Crystal & Space group & Case & Method & Result \\
\hline
HfPt4Se9Te & P3m1, No. 156 & +2.4% biaxial strain in the (0001) plane & rMS-RPBEl & electronic density of states near the Fermi level (within about 0.4 eV) 0.257 states/eV per atom \\
Sr2CdSe3 & Immm, No. 71 & - & r2SCAN+D3(BJ) & formation energy per atom -1.78 eV atom⁻¹ \\